Simulation summary

SrCaAl2O6 (P4/mmm), +0.75% uniaxial strain parallel to [001] / r²SCAN / density of states within about 0.2 eV of the Fermi level: 0.610 states/eV per atom
beta-LiAl (Fd-3m) / PBE / density of states within about 0.2 eV of the Fermi level: 0.175 states/eV per atom / mean Fermi velocity: 5.499 10⁵ m/s
Bi2RuFeO6 (R3), biaxial ε_∥ = +1%, (0001) plane / r²SCAN / density of states within about 0.2 eV of the Fermi level: 0.596 states/eV per atom / spin polarisation near the Fermi level: 2.15 % / largest spin moment on one atom: 3.927 μB
Fe4CoMnNi2 (P4/mmm) / PBE / density of states within about 0.2 eV of the Fermi level: 1.233 states/eV per atom / spin polarisation near the Fermi level: -47.32 % / largest spin moment on one atom: 2.683 μB